Zn8InTi7F48 [R-3] | r²SCAN0 (remark: the magnetic order is undecided) | site magnetic moment (max.): 0.09 μB | magnetic polarization J: 0.01 T
TiMn2Al5 [I4/mmm] | DFT-r2SCAN | site magnetic moment (max.): 2.91 μB | magnetic polarization J: 0.56 T | spin polarization ratio at the Fermi energy (absolute value): 48 % | energy of the lowest non-ferromagnetic order relative to the ferromagnetic state: 17 meV per magnetic atom
Hg8Cd7RuTe8Se8 [P1] | r²SCAN+rVV10 | site magnetic moment (max.): 2.46 μB | magnetic polarization J: 0.00 T | energy of the lowest non-ferromagnetic order relative to the ferromagnetic state: -9 meV per magnetic atom
TiRh [P4/mmm] | r²SCAN+rVV10 (remark: the magnetic order is undecided) | site magnetic moment (max.): 0.26 μB | magnetic polarization J: 0.00 T | spin polarization ratio at the Fermi energy (absolute value): 0.00 % | energy of the lowest non-ferromagnetic order relative to the ferromagnetic state: -1.6 meV per magnetic atom
Cd(VO)2(PO4)2 [P21/c] | r²SCAN+U (remark: the magnetic order is undecided) | site magnetic moment (max.): 0.73 μB | magnetic polarization J: 0.13 T | energy of the lowest non-ferromagnetic order relative to the ferromagnetic state: 0.0 meV per magnetic atom
HfMoO4 [C2/m] | r²SCAN+U | site magnetic moment (max.): 1.15 μB | magnetic polarization J: 0.00 T | energy of the lowest non-ferromagnetic order relative to the ferromagnetic state: -4 meV per magnetic atom
Y2GaSn [P21/m] | r²SCAN+rVV10 (remark: the magnetic order is undecided) | site magnetic moment (max.): 0.06 μB | magnetic polarization J: 0.04 T | spin polarization ratio at the Fermi energy (absolute value): 14 % | energy of the lowest non-ferromagnetic order relative to the ferromagnetic state: 2 meV per magnetic atom
Cu24PtTi3Mo4Se32 [Cm] | DFT-r2SCAN (remark: the magnetic order is undecided) | site magnetic moment (max.): 0.22 μB | magnetic polarization J: 0.02 T | energy of the lowest non-ferromagnetic order relative to the ferromagnetic state: 3 meV per magnetic atom